First-principles data

DFT (r2SCAN) run on Li2 Ni1 P2 (I-4m2) finished: decomposition energy (negative if stable) = 105 meV/atom, DOS(EF) = 0.34 per eV per atom
DFT (r2SCAN) run on Co1 H5 K2 (P4/mmm) finished: decomposition energy (negative if stable) = 52 meV/atom
DFT (r2SCAN) run on Al1 Li1 Mg2 S4 (I-4) finished: decomposition energy (negative if stable) = 24 meV/atom
DFT (r2SCAN) run on Cs1 F1 Pb2 S2 (Cm) finished: decomposition energy (negative if stable) = 28 meV/atom
DFT (r2SCAN) run on Li1 Na1 O4 Y2 (C2) finished: decomposition energy (negative if stable) = 24 meV/atom
DFT (r2SCAN) run on B1 H1 Tc2 (P6_3/mmc) finished: decomposition energy (negative if stable) = 15 meV/atom
DFT (r2SCAN) run on Au2 Ga1 Li1 (Fm-3m) finished: decomposition energy (negative if stable) = -7 meV/atom, DOS(EF) = 0.25 per eV per atom
DFT (r2SCAN) run on Co1 Ge1 Mg1 (Pnma) finished: decomposition energy (negative if stable) = 22 meV/atom, DOS(EF) = 0.58 per eV per atom
r2SCAN+rVV10 run on Cl1 Lu1 S1 (Pbcn) finished: decomposition energy (negative if stable) = 31 meV/atom
r2SCAN+rVV10 run on CsScI4 (I-4) finished: decomposition energy (negative if stable) = 104 meV/atom
DFT (r2SCAN) run on Li1 O2 Ta1 (R3m) finished: decomposition energy (negative if stable) = 26 meV/atom
DFT (r2SCAN) run on Na6Nb3SbO4(PO4)6 (P1) finished: decomposition energy (negative if stable) = 43 meV/atom, atomisation energy per atom = 5.35 eV per atom
r2SCAN+rVV10 run on As2 Na4 Sr1 (R-3m) finished: decomposition energy (negative if stable) = 38 meV/atom
r2SCAN+rVV10 run on galena (PbS) (Fm-3m) finished: decomposition energy (negative if stable) = -355 meV/atom
r2SCAN+rVV10 run on Zr2Br3Cl3 (P-62m) finished: decomposition energy (negative if stable) = 6 meV/atom
r2SCAN+rVV10 run on Cl1 Ga1 Sb1 (P-3m1) finished: decomposition energy (negative if stable) = 77 meV/atom
DFT (r2SCAN) run on K1 O1 Rb1 (P4/nmm) finished: decomposition energy (negative if stable) = 23 meV/atom
DFT (r2SCAN) run on Cs1 H3 K2 Pd1 (P4/mmm) finished: decomposition energy (negative if stable) = 11 meV/atom
DFT (r2SCAN) run on Ba2 H4 La3 P3 (I4/mmm) finished: decomposition energy (negative if stable) = 30 meV/atom
r2SCAN+rVV10 run on Ba1 H1 I1 S1 (R3m) finished: decomposition energy (negative if stable) = 28 meV/atom
hybrid DFT (HSE06) run on In1 Nb1 O6 Pb2 (Imm2) finished: decomposition energy (negative if stable) = 32 meV/atom
DFT (r2SCAN) run on Be2 F4 P2 Sr3 (I4/mmm) finished: decomposition energy (negative if stable) = 0 meV/atom
r2SCAN+rVV10 run on Nb2 Se6 Sr1 W1 (P-62m) finished: decomposition energy (negative if stable) = 13 meV/atom
DFT (r2SCAN) run on Rh2Te3 (P-31m) finished: decomposition energy (negative if stable) = 28 meV/atom, DOS(EF) = 0.72 per eV per atom
r2SCAN+rVV10 run on Br1 Cl1 Zr2 (R3m) finished: decomposition energy (negative if stable) = 4 meV/atom, DOS(EF) = 0.19 per eV per atom
DFT (r2SCAN) run on Al1 O8 Rh1 V2 (Cm) finished: decomposition energy (negative if stable) = 42 meV/atom
DFT (r2SCAN) run on B1 Re1 W1 (Ima2) finished: decomposition energy (negative if stable) = 29 meV/atom, DOS(EF) = 0.48 per eV per atom
DFT (r2SCAN) run on Be1 O6 Si2 Zn1 (C222) finished: decomposition energy (negative if stable) = 31 meV/atom
DFT (r2SCAN) run on Co1 Fe1 Mn1 Ti1 (F-43m) finished: decomposition energy (negative if stable) = 105 meV/atom, DOS(EF) = 0.79 per eV per atom
DFT (r2SCAN) run on Ag5 Ca1 P1 (P4/nmm) finished: decomposition energy (negative if stable) = 50 meV/atom, DOS(EF) = 0.17 per eV per atom
DFT (r2SCAN) run on Ca1 F6 Na1 Sb1 (P3) finished: decomposition energy (negative if stable) = 40 meV/atom
DFT (r2SCAN) run on LiAuF2 (R-3m) finished: decomposition energy (negative if stable) = 22 meV/atom